DFT results

gas-phase dissociative ionization e⁻ + SnMe3(vinyl) → SnMe2(vinyl)⁺ + CH3 + 2 e⁻ | B2GP-PLYP-D3(BJ)//ωB97X-D3(BJ) (remark: not checked against measurements) | thermodynamic energy threshold E_thr at 0 K: 9.13 eV
the gas-phase ion-pair formation e⁻ + CH2FCH=CH2 → C2H3⁺ + CH2F⁻ + e⁻, parent molecule: 3-fluoropropene | B2GP-PLYP-D3(BJ)//ωB97X-D3(BJ) (remark: not checked against measurements) | thermodynamic energy threshold E_thr at 0 K: 12.75 eV
dissociative attachment process e + MgClI → I⁻ + MgCl in the gas phase | ωB97M-V//ωB97X-D3(BJ) (remark: not checked against measurements) | thermodynamic energy threshold E_thr at 0 K: 0.46 eV
gas-phase dissociative ionization e⁻ + TaCl4(dmae) → TaCl3(dmae) + Cl⁺ + 2 e⁻, dmae: 2-dimethylaminoethoxo | B2GP-PLYP-D3(BJ)//ωB97X-D3(BJ) (remark: not checked against measurements) | thermodynamic energy threshold E_thr at 0 K: 16.92 eV
the gas-phase dissociative ionization e⁻ + Mg(SiH3)2 → Mg(SiH3)⁺ + SiH3 + 2 e⁻ | r2SCAN-D4//ωB97X-D3(BJ) (remark: not checked against measurements) | thermodynamic energy threshold E_thr at 0 K: 8.92 eV
gas-phase dissociative electron attachment e⁻ + pyrazine → C4H3N2 (SMILES [c]1cnccn1) + H⁻ | r2SCAN-D4//ωB97X-D3(BJ) (remark: not checked against measurements) | thermodynamic energy threshold E_thr at 0 K: 3.66 eV
gas-phase electron-impact dissociative ionization MoF2Cl2 + e⁻ → Cl⁺ + MoF2Cl + 2e⁻ | B2GP-PLYP-D3(BJ)//ωB97X-D3(BJ) (remark: not checked against measurements) | thermodynamic energy threshold E_thr at 0 K: 16.25 eV
the gas-phase ion-pair formation e⁻ + SiMe3Cl → SiMe3⁺ + Cl⁻ + e⁻ | CCSD(T)//ωB97X-D3(BJ) (remark: not checked against measurements) | thermodynamic energy threshold E_thr at 0 K: 7.77 eV
gas-phase dissociative electron attachment e⁻ + Al(acac) → Al⁻ + acac, acac: acetylacetonato | ωB97M-V//ωB97X-D3(BJ) (remark: not checked against measurements) | thermodynamic energy threshold E_thr at 0 K: 4.89 eV
gas-phase dissociative electron attachment e⁻ + SnH2(NMe2) → SnH2 + NMe2⁻ | PBE0-D3(BJ)//ωB97X-D3(BJ) (remark: not checked against measurements) | thermodynamic energy threshold E_thr at 0 K: 1.20 eV
gas-phase electron–H2CN collision process yielding the HCN⁺ fragment ion, a neutral H atom and 2 free electrons, parent molecule: methaniminyl radical | CCSD(T)//ωB97X-D3(BJ) (remark: not checked against measurements) | thermodynamic energy threshold E_thr at 0 K: 14.61 eV
the gas-phase dissociative ionization e⁻ + n-C3F7I → C2F5 + CF2I⁺ + 2 e⁻, parent molecule: heptafluoro-1-iodopropane | B2GP-PLYP-D3(BJ)//ωB97X-D3(BJ) (remark: this method's mean absolute error is over its lab check's limit) | thermodynamic energy threshold E_thr at 0 K: 11.66 eV
gas-phase dissociative ionization e⁻ + IrMe(CO) → IrMe⁺ + CO + 2 e⁻ | B2GP-PLYP-D3(BJ)//ωB97X-D3(BJ) (remark: not checked against measurements; includes a large, rough spin-orbit shift) | thermodynamic energy threshold E_thr at 0 K: 10.84 eV
the gas-phase dissociative electron attachment e⁻ + Sn(SiH3)4 → Sn(SiH3)3⁻ + SiH3 | ωB97M-V//ωB97X-D3(BJ) (remark: not checked against measurements) | thermodynamic energy threshold E_thr at 0 K: 0.17 eV
the gas-phase dissociative ionization e⁻ + GaH3(OMe2) → GaH2(OMe2)⁺ + H + 2 e⁻ | PBE0-D3(BJ)//ωB97X-D3(BJ) (remark: not checked against measurements) | thermodynamic energy threshold E_thr at 0 K: 8.89 eV
gas-phase ion-pair formation e⁻ + InMe2(NEt2) → InMe(NEt2)⁺ + CH3⁻ + e⁻ | ωB97M-V//ωB97X-D3(BJ) (remark: not checked against measurements) | thermodynamic energy threshold E_thr at 0 K: 8.37 eV
the gas-phase dissociative ionization e⁻ + SnH2Cl → SnHCl + H⁺ + 2 e⁻ | B2GP-PLYP-D3(BJ)//ωB97X-D3(BJ) (remark: not checked against measurements) | thermodynamic energy threshold E_thr at 0 K: 15.04 eV
the gas-phase dissociative electron attachment e⁻ + TeO2Cl2 → TeO2Cl + Cl⁻ | PBE0-D3(BJ)//ωB97X-D3(BJ) (remark: not checked against measurements) | thermodynamic energy threshold E_thr at 0 K: -1.31 eV
the gas-phase dissociative electron attachment e⁻ + SiO(OH) → Si(OH) + O⁻ | r2SCAN-D4//ωB97X-D3(BJ) (remark: not checked against measurements) | thermodynamic energy threshold E_thr at 0 K: 4.42 eV
the gas-phase dissociative electron attachment e⁻ + ScI2(OH) → ScI2 + OH⁻ | CCSD(T)//ωB97X-D3(BJ) (remark: not checked against measurements) | thermodynamic energy threshold E_thr at 0 K: 3.99 eV
gas-phase electron–HfF3(NH3) collision process yielding the HfF2(NH3)⁺ fragment ion, a neutral F atom and 2 free electrons | r2SCAN-D4//ωB97X-D3(BJ) (remark: not checked against measurements) | thermodynamic energy threshold E_thr at 0 K: 12.69 eV
gas-phase dissociative ionization e⁻ + AlCl(NHMe) → AlCl⁺ + NHMe + 2 e⁻ | ωB97M-V//ωB97X-D3(BJ) (remark: not checked against measurements) | thermodynamic energy threshold E_thr at 0 K: 11.26 eV
gas-phase dissociative ionization e⁻ + InH3(NHMe2) → InH3⁺ (as loosely held pieces) + HNMe2 + 2 e⁻ | r2SCAN-D4//ωB97X-D3(BJ) (remark: not checked against measurements) | thermodynamic energy threshold E_thr at 0 K: 10.42 eV
gas-phase ion-pair dissociation e⁻ + SiCl2(NH2)2 → SiCl(NH2)2⁺ + Cl⁻ + e⁻ | PBE0-D3(BJ)//ωB97X-D3(BJ) (remark: not checked against measurements) | thermodynamic energy threshold E_thr at 0 K: 7.57 eV